{"formula": "ZrNiRhAu", "sg": "Pmmm", "xc": "r²SCAN", "Zr 4d PDOS at E_F (states/eV/Zr atom)": 0.17, "Ni 3d PDOS at E_F (states/eV/Ni atom)": 0.15, "Rh 4d PDOS at E_F (states/eV/Rh atom)": 0.042, "Au 5d PDOS at E_F (states/eV/Au atom)": 0.026}
{"formula": "Sc2Zn16Ga", "sg": "R3m", "xc": "r²SCAN", "Sc 3d PDOS at E_F (states/eV/Sc atom)": 0.65, "Zn 3d PDOS at E_F (states/eV/Zn atom)": 0.005, "Ga 4s PDOS at E_F (states/eV/Ga atom)": 0.027, "Ga 4p PDOS at E_F (states/eV/Ga atom)": 0.18}
{"formula": "Rh7B3", "sg": "P6_3mc", "xc": "r²SCAN", "Rh 4d PDOS at E_F (states/eV/Rh atom)": 1.28, "B 2p PDOS at E_F (states/eV/B atom)": 0.099}
{"formula": "Ir2TiAl", "sg": "I4/mmm", "xc": "r²SCAN", "Ir 5d PDOS at E_F (states/eV/Ir atom)": 0.19, "Ti 3d PDOS at E_F (states/eV/Ti atom)": 0.30, "Al 3p PDOS at E_F (states/eV/Al atom)": 0.11}
{"formula": "Mo2Rh3Ir3", "sg": "Pm", "xc": "r²SCAN", "Mo 4d PDOS at E_F (states/eV/Mo atom)": 0.69, "Rh 4d PDOS at E_F (states/eV/Rh atom)": 0.66, "Ir 5d PDOS at E_F (states/eV/Ir atom)": 0.57}
{"formula": "Zr4FeRh3", "sg": "P4/mmm", "xc": "r²SCAN", "Zr 4d PDOS at E_F (states/eV/Zr atom)": 0.61, "Fe 3d PDOS at E_F (states/eV/Fe atom)": 0.44, "Rh 4d PDOS at E_F (states/eV/Rh atom)": 0.53}
{"formula": "YbMn4Al8", "sg": "I4/mmm", "xc": "r²SCAN", "Yb 5d PDOS at E_F (states/eV/Yb atom)": 0.33, "Yb 4f PDOS at E_F (states/eV/Yb atom)": 1.54, "Mn 3d PDOS at E_F (states/eV/Mn atom)": 0.79, "Al 3p PDOS at E_F (states/eV/Al atom)": 0.20}
{"formula": "Ni3Cu3Al2", "sg": "Pmmm", "xc": "r²SCAN", "Ni 3d PDOS at E_F (states/eV/Ni atom)": 0.34, "Cu 3d PDOS at E_F (states/eV/Cu atom)": 0.12, "Al 3p PDOS at E_F (states/eV/Al atom)": 0.32}
{"formula": "V6MnNi", "sg": "Pm-3", "xc": "r²SCAN", "V 3d PDOS at E_F (states/eV/V atom)": 0.87, "Mn 3d PDOS at E_F (states/eV/Mn atom)": 0.61, "Ni 3d PDOS at E_F (states/eV/Ni atom)": 0.61}
{"formula": "Ba2BiZnS5", "sg": "Cmc2_1", "xc": "r2SCAN+rVV10", "Ba 5d PDOS at E_F (states/eV/Ba atom)": 0.087, "Bi 6s PDOS at E_F (states/eV/Bi atom)": 0.51, "Bi 6p PDOS at E_F (states/eV/Bi atom)": 0.037, "Zn 3d PDOS at E_F (states/eV/Zn atom)": 0.063, "S 3p PDOS at E_F (states/eV/S atom)": 0.83}
{"formula": "SrIn5Ga", "sg": "P4/mmm", "xc": "r²SCAN", "Sr 4d PDOS at E_F (states/eV/Sr atom)": 0.28, "In 5s PDOS at E_F (states/eV/In atom)": 0.10, "In 5p PDOS at E_F (states/eV/In atom)": 0.31, "Ga 4s PDOS at E_F (states/eV/Ga atom)": 0.056, "Ga 4p PDOS at E_F (states/eV/Ga atom)": 0.15}
{"formula": "Ba8Mg2Au", "sg": "C2/m", "xc": "r²SCAN", "Ba 5d PDOS at E_F (states/eV/Ba atom)": 0.85, "Au 5d PDOS at E_F (states/eV/Au atom)": 0.043}